Relaxed structures from a DFT study of one impact of a neutral 25 eV Ar atom on hydroxylated monoclinic HfO2(-111), with 2.3 terminal OH and 2.3 bridging OH per nm², after 4.6 exchanges per nm² of OH for Cl; incident along the normal, on a line that passes 0.71 Å from Cl 1.5 Å above the top and 0.86 Å from Hf 0.8 Å below the top

They can include metastable forms, forms that only their symmetry keeps from distorting, and reference structures, such as a clean host or a free molecule. Many lattices were held, and may come from another functional. Learned potentials proposed many of the starting structures, and made any amorphous part.

A slab (6 Cl, 6 H, 48 Hf and 96 O atoms), relaxed in r2SCAN with the first 39 atoms held:
156
Lattice="11.8704 0 0 -4.9449 11.0328 0 0 0 28.1" pbc="T T F"
H 5.751 0.775 2.004
H 0.148 4.439 2
H 6.411 8.122 2.001
O 6.536 0.742 2.556
O 0.933 4.409 2.553
O 7.196 8.091 2.554
H 7.313 2.317 2.789
H 1.708 5.995 2.787
H -3.897 9.674 2.787
O 7.827 3.063 3.194
O 2.221 6.74 3.193
O -3.384 10.418 3.194
O 10.59 0.437 3.717
O 4.985 4.115 3.717
O -0.62 7.793 3.717
O 4.18 0.523 3.891
O -1.425 4.201 3.891
O 4.84 7.878 3.891
O 1.743 1.992 4.309
Hf 9.5 2.307 4.263
O 8.008 5.67 4.308
Hf 3.895 5.984 4.263
O 2.403 9.348 4.307
Hf -1.71 9.662 4.263
Hf 6.26 0.164 4.485
O 8.253 0.694 4.528
Hf 3.756 2.563 4.468
Hf 0.655 3.841 4.484
O 2.648 4.372 4.528
Hf -1.849 6.241 4.467
Hf 6.92 7.519 4.484
O -2.957 8.05 4.527
Hf 4.416 9.918 4.467
Hf 0.508 0.409 4.787
Hf 6.774 4.087 4.787
Hf 1.168 7.764 4.787
O 5.817 2.115 5.188
O 0.213 5.793 5.187
O 6.478 9.47 5.187
O -0.561 2.245 5.391
O 5.705 5.922 5.391
O 0.1 9.6 5.391
O 8.515 3.22 5.735
O 2.91 6.898 5.734
O -2.695 10.575 5.735
O 3.702 2.776 6.437
O -1.903 6.454 6.436
O 4.362 10.131 6.437
O 6.623 0.157 6.807
O 1.018 3.835 6.807
O 7.283 7.513 6.807
O 0.202 0.287 6.965
O 6.467 3.965 6.965
O 0.862 7.642 6.965
Hf 5.486 1.978 7.311
Hf -0.119 5.656 7.31
Hf 6.146 9.333 7.31
O 4.215 0.399 7.6
Hf -0.267 2.285 7.569
O -1.391 4.077 7.6
Hf 5.999 5.963 7.569
O 4.875 7.755 7.6
Hf 0.393 9.64 7.569
O 9.632 1.66 7.694
O 4.027 5.337 7.693
O -1.578 9.015 7.695
Hf 8.52 3.482 7.757
Hf 2.915 7.159 7.756
Hf -2.691 10.837 7.757
Hf 8.376 0.099 8.012
Hf 2.771 3.777 8.012
Hf -2.834 7.455 8.012
O 1.78 1.796 8.335
O 8.045 5.474 8.335
O 2.44 9.152 8.335
O 7.241 1.948 8.554
O 1.636 5.626 8.554
O -3.969 9.304 8.554
O 4.495 2.875 8.884
O -1.11 6.552 8.884
O 5.155 10.23 8.884
O -0.272 2.6 9.597
O 5.993 6.278 9.597
O 0.389 9.956 9.597
O 8.87 3.544 9.974
O 3.265 7.222 9.974
O -2.34 10.9 9.974
O 8.044 0.014 10.149
O 2.439 3.691 10.149
O -3.166 7.369 10.149
Hf 1.458 1.711 10.454
Hf 7.723 5.388 10.454
Hf 2.118 9.066 10.454
O 0.192 0.123 10.662
O 6.458 3.801 10.662
O 0.852 7.478 10.662
Hf 7.564 2.014 10.805
Hf 1.958 5.692 10.805
Hf -3.647 9.37 10.805
Hf 4.499 3.21 10.894
Hf -1.106 6.887 10.894
Hf 5.159 10.565 10.894
O 5.633 1.394 10.998
O 0.027 5.072 10.998
O 6.293 8.749 10.998
Hf -1.254 3.494 11.171
Hf 5.011 7.171 11.171
Hf -0.594 10.849 11.171
O 9.607 1.515 11.506
O 4.002 5.193 11.506
O -1.603 8.871 11.506
O 3.217 1.67 11.702
O -2.389 5.347 11.702
O 3.877 9.025 11.702
O 0.476 2.56 12.038
O 6.741 6.238 12.038
O 1.136 9.915 12.038
O 7.632 2.455 12.845
O 2.027 6.133 12.845
O -3.579 9.811 12.845
O 4.875 3.294 13.048
O -0.73 6.971 13.047
O 5.535 10.649 13.047
O 10.249 3.385 13.265
O 4.644 7.062 13.265
O -0.961 10.74 13.265
Hf 9.373 1.407 13.642
Hf 3.768 5.085 13.642
Hf -1.837 8.763 13.642
O 2.483 3.516 13.806
O -3.122 7.194 13.806
O 3.144 10.871 13.806
Hf 3.631 1.7 13.902
Hf -1.974 5.378 13.902
Hf 4.291 9.055 13.902
Hf 0.516 2.933 13.974
Hf 6.782 6.61 13.974
Hf 1.177 10.288 13.974
O 1.722 1.132 14.335
O 7.987 4.81 14.335
O 2.382 8.487 14.335
O 5.688 1.202 14.399
Hf 6.514 3.228 14.374
O 0.083 4.879 14.399
Hf 0.909 6.906 14.374
O 6.348 8.557 14.399
Hf -4.696 10.584 14.374
O 11.156 1.42 14.677
O 5.551 5.098 14.677
O -0.055 8.776 14.677
Cl 8.294 2.242 15.882
Cl 2.689 5.92 15.882
Cl -2.916 9.597 15.881
Cl 4.297 2.797 16.139
Cl -1.309 6.475 16.139
Cl 4.957 10.152 16.139

A slab after an impact (5 Cl, 6 H, 48 Hf and 96 O atoms, net moment 1 μB), relaxed in r2SCAN with the first 39 atoms held:
155
Lattice="11.8704 0 0 -4.9449 11.0328 0 0 0 28.1" pbc="T T F"
H 5.751 0.775 2.004
H 0.148 4.439 2
H 6.411 8.122 2.001
O 6.536 0.742 2.556
O 0.933 4.409 2.553
O 7.196 8.091 2.554
H 7.313 2.317 2.789
H 1.708 5.995 2.787
H -3.897 9.674 2.787
O 7.827 3.063 3.194
O 2.221 6.74 3.193
O -3.384 10.418 3.194
O 10.59 0.437 3.717
O 4.985 4.115 3.717
O -0.62 7.793 3.717
O 4.18 0.523 3.891
O -1.425 4.201 3.891
O 4.84 7.878 3.891
O 1.743 1.992 4.309
Hf 9.5 2.307 4.263
O 8.008 5.67 4.308
Hf 3.895 5.984 4.263
O 2.403 9.348 4.307
Hf -1.71 9.662 4.263
Hf 6.26 0.164 4.485
O 8.253 0.694 4.528
Hf 3.756 2.563 4.468
Hf 0.655 3.841 4.484
O 2.648 4.372 4.528
Hf -1.849 6.241 4.467
Hf 6.92 7.519 4.484
O -2.957 8.05 4.527
Hf 4.416 9.918 4.467
Hf 0.508 0.409 4.787
Hf 6.774 4.087 4.787
Hf 1.168 7.764 4.787
O 5.817 2.115 5.188
O 0.213 5.793 5.187
O 6.478 9.47 5.187
O -0.561 2.245 5.387
O 5.705 5.922 5.389
O 0.101 9.601 5.388
O 8.513 3.221 5.73
O 2.911 6.902 5.729
O -2.696 10.578 5.728
O 3.705 2.774 6.434
O -1.906 6.448 6.429
O 4.362 10.128 6.434
O 6.623 0.16 6.803
O 1.017 3.832 6.801
O 7.28 7.515 6.8
O 0.2 0.289 6.957
O 6.466 3.964 6.961
O 0.864 7.644 6.957
Hf 5.488 1.977 7.307
Hf -0.117 5.655 7.3
Hf 6.147 9.334 7.305
O 4.216 0.4 7.595
Hf -0.268 2.283 7.56
O -1.389 4.078 7.601
Hf 5.997 5.963 7.561
O 4.877 7.756 7.601
Hf 0.392 9.641 7.564
O 9.627 1.662 7.674
Hf 8.519 3.484 7.749
O 4.028 5.337 7.677
Hf 2.915 7.162 7.749
O -1.58 9.02 7.673
Hf -2.691 10.841 7.748
Hf 8.375 0.102 8.003
Hf 2.772 3.777 8
Hf -2.835 7.461 7.996
O 1.778 1.797 8.325
O 8.043 5.476 8.323
O 2.439 9.152 8.326
O 1.64 5.627 8.533
O -3.968 9.312 8.54
O 7.241 1.952 8.551
O 4.496 2.873 8.877
O -1.104 6.573 8.853
O 5.158 10.242 8.873
O -0.281 2.573 9.589
O 5.988 6.265 9.591
O 0.385 9.955 9.592
O 8.865 3.548 9.964
O 3.268 7.223 9.966
O -2.344 10.905 9.963
O 8.041 0.013 10.131
O 2.438 3.688 10.124
O -3.17 7.372 10.122
Hf 1.459 1.71 10.448
Hf 7.717 5.388 10.438
Hf 2.114 9.067 10.445
O 0.859 7.478 10.648
O 0.195 0.125 10.673
O 6.456 3.799 10.663
Hf 7.561 2.015 10.795
Hf 1.956 5.687 10.783
Hf -3.645 9.373 10.797
Hf 4.498 3.206 10.884
O 0.014 5.07 10.936
Hf -1.109 6.899 10.858
Hf 5.159 10.569 10.879
O 5.634 1.392 10.992
O 6.289 8.748 10.966
Hf -1.252 3.492 11.148
Hf 5.009 7.17 11.162
Hf -0.6 10.848 11.168
O 9.596 1.519 11.493
O 4.001 5.186 11.493
O -1.607 8.88 11.486
O 3.215 1.67 11.695
O -2.389 5.358 11.684
O 3.88 9.034 11.691
O 0.489 2.585 12.03
O 6.742 6.234 12.032
O 1.132 9.913 12.032
O 7.636 2.484 12.84
O 2 6.081 12.816
O -3.568 9.812 12.831
O 4.86 3.294 13.047
O -0.702 6.995 12.963
O 5.531 10.671 13.033
O 10.263 3.388 13.238
O 4.62 7.054 13.25
O -0.959 10.741 13.264
Hf 9.373 1.422 13.628
Hf 3.754 5.083 13.626
Hf -1.825 8.745 13.64
O 2.461 3.524 13.829
Hf -1.983 5.41 13.828
O -3.13 7.203 13.821
O 3.139 10.89 13.814
Hf 3.621 1.707 13.899
Hf 4.281 9.066 13.872
Hf 0.492 2.955 13.973
Hf 6.772 6.609 13.965
Hf 1.17 10.298 13.967
O 1.702 1.134 14.289
Hf 0.886 6.915 14.32
O 2.369 8.501 14.276
O 6.342 8.563 14.31
Hf -4.697 10.59 14.344
O 5.685 1.218 14.403
Hf 6.515 3.234 14.368
O 8 4.836 14.387
O 0.003 4.916 14.488
O 11.149 1.436 14.674
O 5.539 5.096 14.668
O -0.06 8.779 14.703
Cl 8.291 2.247 15.881
Cl 2.659 5.951 15.867
Cl -2.93 9.569 15.88
Cl 4.248 2.78 16.145
Cl 4.989 10.125 16.118
